Within r2SCAN, the (110) HfVAu4 surface in P4/mmm, tetragonal (4.9 Å thick film) is found to have an electronic density of states near the Fermi level (within about 0.2 eV) of 0.509 states/eV per atom, a degree of spin polarisation around EF of -21.34 % and a max. atomic spin moment ms of 2.429 μ_B. Within optPBE-vdW, a film with its surfaces parallel to the (100) planes of BaNi2Si (slab thickness of about 10 Å) is found to have an electronic density of states near the Fermi level (within about 0.2 eV) of 0.598 states/eV per atom. the (10-11) hexagonal YSi2 surface (7.8 Å thick film) was studied in r²SCAN+SOC (remark: doubtful), where its electronic density of states near the Fermi level (within about 0.2 eV) equals 0.309 states/eV per atom. MgScCu2 in P63/mmc, hexagonal was studied in r²SCAN+rVV10, where its electronic density of states near the Fermi level (within about 0.2 eV) equals 0.668 states/eV per atom. A sheet of WVS4 in Pmma (2 layers) was studied in optB88-vdW, where its electronic density of states near the Fermi level (within about 0.2 eV) equals 0.493 states/eV per atom. Within r2SCAN, the (001) surface of Ir2Ni in Pnma (11.8 Å film) is found to have an electronic density of states near the Fermi level (within about 0.2 eV) of 1.535 states/eV per atom. the (100) MnCo3 surface in I4/mmm, tetragonal (5.2 Å thick film) was studied in PBEsol, where its electronic density of states near the Fermi level (within about 0.2 eV) equals 1.705 states/eV per atom, its degree of spin polarisation around EF equals -40.26 % and its max. atomic spin moment ms equals 3.469 μ_B. the (110) Ta8Co surface in I4/mmm, tetragonal (6.8 Å thick film) was studied in HSE06, where its electronic density of states near the Fermi level (within about 0.2 eV) equals 0.783 states/eV per atom. Within r2SCAN, a film with its surfaces parallel to the (110) planes of Ir2Co2NiAl5 (film thickness ca. 8 Å, Miller indices {101} referred to the underlying tetragonal lattice) is found to have an electronic density of states near the Fermi level (within about 0.2 eV) of 0.582 states/eV per atom. A film with its surfaces parallel to the (10-10) planes of Rh2In2Sn (thickness: approx. 8 Å, indexing: ordered cell, substitution: Pb for outermost In) was studied in HSE06, where its electronic density of states near the Fermi level (within about 0.2 eV) equals 0.375 states/eV per atom. the (001) LaScIn surface in P4/nmm, tetragonal (7.8 Å thick film) was studied in PBEsol (remark: doubtful), where its electronic density of states near the Fermi level (within about 0.2 eV) equals 1.395 states/eV per atom. the (001) Au2Cu surface in I4/mmm, tetragonal (5.7 Å thick film) was studied in PBEsol, where its electronic density of states near the Fermi level (within about 0.2 eV) equals 0.290 states/eV per atom. Ti4MoIr3 in I4/mmm, tetragonal was studied in r2SCAN, where its electronic density of states near the Fermi level (within about 0.2 eV) equals 0.508 states/eV per atom. Within r2SCAN, the (110) LaY3Ag2 surface in P4/mmm, tetragonal (7.6 Å thick film) is found to have an electronic density of states near the Fermi level (within about 0.2 eV) of 1.254 states/eV per atom. RbCuTe3 in C2/c was studied in PBEsol (remark: doubtful), where its electronic density of states near the Fermi level (within about 0.2 eV) equals 0.289 states/eV per atom. Ti6InSb2 in P-62m, hexagonal was studied in r2SCAN, where its electronic density of states near the Fermi level (within about 0.2 eV) equals 0.532 states/eV per atom. Within r2SCAN, CaMn2NP in Cmcm, orthorhombic is found to have an electronic density of states near the Fermi level (within about 0.2 eV) of 0.554 states/eV per atom, a degree of spin polarisation around EF of 30.72 % and a max. atomic spin moment ms of 2.477 μ_B. the (100) Ti2PdSi2 surface in P4/mbm, tetragonal (9.3 Å thick film) was studied in PBEsol, where its electronic density of states near the Fermi level (within about 0.2 eV) equals 0.845 states/eV per atom. Within optB88-vdW, the (100) MgRu2Sn2 surface in P4/mbm, tetragonal (11.2 Å thick film) is found to have an electronic density of states near the Fermi level (within about 0.2 eV) of 0.713 states/eV per atom. Within r2SCAN, Pt3CuAl6 in P3m1 is found to have an electronic density of states near the Fermi level (within about 0.2 eV) of 0.180 states/eV per atom. Within AM05, the (101) surface of CaZr4Zn5 in P4/mmm (13.2 Å film) is found to have an electronic density of states near the Fermi level (within about 0.2 eV) of 0.842 states/eV per atom. Within optB86b-vdW, La2Cu2Ga in P4/mbm is found to have an electronic density of states near the Fermi level (within about 0.2 eV) of 0.733 states/eV per atom. Within HSE06, the (100) YCo2Ga2 surface in I4/mmm, tetragonal (4.0 Å thick film) is found to have an electronic density of states near the Fermi level (within about 0.2 eV) of 0.503 states/eV per atom, a degree of spin polarisation around EF of -10.60 % and a max. atomic spin moment ms of 1.740 μ_B. the (010) Hf3Rh2CuGaAl2 surface in Amm2, orthorhombic (6.2 Å thick film) was studied in HISS (remark: doubtful), where its electronic density of states near the Fermi level (within about 0.2 eV) equals 0.634 states/eV per atom. Within r²SCAN+rVV10, the (001) ordered Hf0.5Ti0.5N surface in I41/amd, tetragonal (6.5 Å thick film) is found to have an electronic density of states near the Fermi level (within about 0.2 eV) of 0.439 states/eV per atom. the (100) TaFeSi surface in Pnma, orthorhombic (12.2 Å thick film) was studied in r²SCAN+rVV10 (remark: doubtful), where its electronic density of states near the Fermi level (within about 0.2 eV) equals 0.598 states/eV per atom, its degree of spin polarisation around EF equals 4.12 % and its max. atomic spin moment ms equals 2.608 μ_B. Within r2SCAN, the (100) VMoN surface in P4/nmm, tetragonal (5.8 Å thick film) is found to have an electronic density of states near the Fermi level (within about 0.2 eV) of 0.657 states/eV per atom. Within HSE06+D3(BJ), an ultrathin sheet of GeSeTe in C2/m, monoclinic (2-layer-thick film) is found to have an electronic density of states near the Fermi level (within about 0.2 eV) of 0.370 states/eV per atom. Within HSE06, the (0001) surface of MgPd4Sn2 in R-3m (14.5 Å film) is found to have an electronic density of states near the Fermi level (within about 0.2 eV) of 0.410 states/eV per atom. Within r²SCAN+D4, the (010) Ag2AsSe3 surface in Imm2, orthorhombic (18.0 Å thick film) is found to have an electronic density of states near the Fermi level (within about 0.2 eV) of 0.408 states/eV per atom. the (111) Mg6Bi2N surface in Fm-3m, cubic (10.4 Å thick film) was studied in PBEsol, where its electronic density of states near the Fermi level (within about 0.2 eV) equals 0.217 states/eV per atom. The (11-20) surface of Hf4ZnAlN2 in P-6m2 (4.8 Å film) was studied in r2SCAN, where its electronic density of states near the Fermi level (within about 0.2 eV) equals 0.653 states/eV per atom.